DFT results

Ti2PtAl5 (P2), same cell size and shape as Ti2NiAl5 by PBE -> theoretical band gap 0.00 eV